DFT results

TiO2-II (space group Pbcn), +1.6% uniaxial strain along [001], other dimensions held
functional: DFT (PBEsol)
static εr: 84
observed: unstrained TiO2 (rutile, P42/mnm): static permittivity = 100 (static)

rock-salt silver chloride
functional: DFT (PBE)
static εr: 15
observed: static permittivity = 11.1

PbZnSSe (space group P3m1)
functional: PBE+U
static εr: 11

α-copper(I) tetrachloroaluminate, under uniaxial strain of +1% in the [001] direction
functional: DFT (PBEsol)
static εr: 5

rhombohedral BTO (space group R3m)
functional: DFT (PBEsol)
static εr: 49
observed: static permittivity = 500 (trigonal perovskite, 173 to 203 K, approximate, below 100 MHz)

wurtzite cadmium sulphide (space group P63mc)
functional: DFT (PBEsol)
remark: doubtful
static εr: 10
observed: static permittivity = 9.02 (single crystal, 300 K, component for shear acoustic mode)

ordered Ge0.5Si0.5O2 (space group Cmmm), under uniaxial strain of +1% in the [010] direction
functional: DFT (PBE)
static εr: 14

SrBiO2I (space group Cmcm), (010) in-plane biaxial strain of +1%
functional: DFT (PBEsol)
static εr: 14